## hexagonal As4 I1 K1 O6 (P6/mmm)
r²SCAN+rVV10 shifted to the HSE06 gap results
refractive index at 589 nm (across c): 2.18
refractive index at 589 nm (along c): 2.00

## Ca4SbI5 (C2/m)
r²SCAN+rVV10 shifted to the HSE06 gap results
refractive index at 589 nm (at 35° from c): 2.27
refractive index at 589 nm (at 21° from a): 2.29
refractive index at 589 nm (along b): 2.43

## rhombohedral Br6 Cu2 Pt1 (R-3)
r²SCAN+rVV10 shifted to the HSE06 gap results
refractive index at 589 nm (across c): 4.09
refractive index at 589 nm (along c): 3.37

## monoclinic Cl4 O1 Rb1 U1 (C2/m)
r²SCAN+rVV10 shifted to the HSE06 gap results
refractive index at 589 nm (along b): 1.79
refractive index at 589 nm (nearly perpendicular to the bc plane): 1.80
refractive index at 589 nm (at 4° from c): 1.86

## orthorhombic As2 Na3 Ra1 (Immm)
r²SCAN+rVV10 shifted to the HSE06 gap results
refractive index at 589 nm (along a): 3.46
refractive index at 589 nm (along b): 3.59
refractive index at 589 nm (along c): 2.97

## monoclinic Fe1 Ir1 Li4 O6 (C2)
r²SCAN+U shifted to the HSE06 gap results
refractive index at 589 nm (along b): 0.13
refractive index at 589 nm (at 9° from a): 0.75
refractive index at 589 nm (nearly perpendicular to the ab plane): 2.37

## monoclinic Ge1 O4 Pd1 (C2/m)
r²SCAN+rVV10 shifted to the HSE06 gap results
refractive index at 589 nm (nearly perpendicular to the bc plane): 2.16
refractive index at 589 nm (along b): 2.64
refractive index at 589 nm (at 3° from c): 2.77

## triclinic C11H12N4O3S (P-1)
r²SCAN+rVV10 shifted to the HSE06 gap results
refractive index at 589 nm (at 42° from a): 1.58
refractive index at 589 nm (at 55° from b): 1.96
refractive index at 589 nm (at 42° from b): 2.07

## ilmenite-type NaMnCl3
r²SCAN+U shifted to the HSE06 gap results
refractive index at 589 nm (across c): 1.73
refractive index at 589 nm (along c): 1.72

## NaCrU2O8 (Cmmm)
r²SCAN+U shifted to the HSE06 gap results
refractive index at 589 nm (along a): 2.38
refractive index at 589 nm (along b): 2.07
refractive index at 589 nm (along c): 2.40

## orthorhombic Fr2 Hf1 S3 (Cmcm)
r²SCAN+rVV10 shifted to the HSE06 gap results
refractive index at 589 nm (along a): 2.14
refractive index at 589 nm (along b): 2.17
refractive index at 589 nm (along c): 2.31

## rhombohedral Cl6 Ge1 Li2 Pb1 (R3)
r²SCAN shifted to the HSE06 gap+SOC results
refractive index at 589 nm (across c): 2.04
refractive index at 589 nm (along c): 2.02